optB88-vdW//rev-vdW-DF2 gives H transfer from adsorbed CpH to the Al-terminated Ni2Al3(10-11) surface to leave adsorbed Cp (remark: the same calculation in rev-vdW-DF2 missed its lab check) an activation barrier from the adsorbed reactant of 0.73 eV and an energy of the transition state relative to the gas-phase reactant of -1.29 eV. PBEsol ΔSCF on r2SCAN+rVV10 geometries gives a surface F atom (bonded to Si, and to Hf of the adsorbate; 0.1 Å above the adsorbate-free surface's top heavy atom) beside intact adsorbed Hf(MeCp)2Me(OMe) on amorphous SiO2 with a surface fluorine density of 4.1 nm⁻² (coverage = 0.69/nm2) (remark: its lab check passed, but had no case like this; one small patch, and a learned potential made the glass; the surface is metastable, as it has a lower form; partly dissociated, with a bond stretched by over 18%) a core-level F 1s binding energy (from the vacuum level of the adsorbate-free surface, calibrated to one measured line) of 691.51 eV. r²SCAN predicts that an O atom (bonded to 3 In; 3.46 Å from the defect) at interstitial H (charge -1; as H on metal; nearest metals Zn at 1.6 Å, In at 1.9 Å, Ga at 2.5 Å, Ga at 3.0 Å and Ga at 3.4 Å) in amorphous multicomponent oxide with In, Ga and Zn cations in a mole ratio of 1:1:2 (remark: not checked against measurements; a learned potential made the glass; usually not the lowest form at this charge; includes a lasting rearrangement of the glass; without the cell's charged background, about 0.2 eV higher per unit of positive charge; with the core hole its sign may differ) has an initial-state O 1s binding-energy shift (relative to its element's mean in the defect-free film) of -0.89 eV and an initial-state O 1s binding-energy shift (relative to the same atom without the defect) of -0.06 eV. optB86b-vdW on r2SCAN geometries gives Ni impurity in rhodium silicide in Pnma, #62 (Δμi ≤ 0 and vacancy E_f ≥ 0 as the only bounds on the rich limits, no limits from other compounds) (remark: not checked against measurements) an equilibrium activation energy of diffusion as an interstitial, from its most stable site (Rh-rich) of 2.15 eV and an equilibrium activation energy of diffusion as an interstitial, from its most stable site (Si-rich) of 3.72 eV. r2SCAN+rVV10 predicts that rock salt AlN with Ga on 16.7% of the cation sites and Lu on 16.7% of the cation sites (stress-free, one quasi-random Al32Ga8Lu8N48 cell) has an effective coordination number of Al of 5.7, a mean bond length of Al of 2.058 Å, an effective coordination number of Lu of 5.9, a mean bond length of Lu of 2.229 Å, an effective coordination number of Ga of 5.6 and a mean bond length of Ga of 2.098 Å. LAK on r2SCAN geometries gives a Ga atom (neighbours O at 1.83, 1.83 and 1.88 Å; H at 1.52 Å; nearest metal Ga at 2.78 Å; 1.52 Å from the defect) at interstitial H (charge -1; as H on metal; nearest metals Ga at 1.5 Å, In at 2.3 Å, Ga at 2.3 Å, Ga at 3.5 Å and Ga at 3.5 Å) in amorphous In-Ga-O with In:Ga = 1:5 (remark: such values missed their lab check; a learned potential made the glass; usually not the lowest form at this charge; includes a lasting rearrangement of the glass; the sign means little, as η is near 1) a quadrupole coupling C_Q of ⁷¹Ga of -25.9 MHz and a field-gradient asymmetry η of 0.93. RPBE on rescaled PBEsol geometries gives the close-packed A-type ledge, whose riser is a square microfacet, on the (111) face (titanium termination) of titanium nitride in Fm-3m, #225 (step one layer high on vicinal (223) (terraces 12.0 Å), unreconstructed, termination second lowest in PBEsol energy at midway chemical potentials, lowest-coordinated atom Ti with 3 neighbours, 0.33 more N atoms per period than bulk and terraces) (remark: such dipoles came out smaller than the few measured ones) a step dipole moment per period (positive if it lowers the work function) of 0.462 D. HSE06 on r2SCAN geometries gives a Ga atom (bonded to 4 O; 3.55 Å from the defect) at interstitial H (charge -1; as H on metal; nearest metals Zn at 1.6 Å, Zn at 2.0 Å, Zn at 3.2 Å, Ga at 3.2 Å and Zn at 3.5 Å) in amorphous Ga-Zn-O with Ga:Zn = 1:1 (remark: such values missed their lab check; a learned potential made the glass; usually not the lowest form at this charge) a quadrupole coupling C_Q of ⁷¹Ga of 12.3 MHz.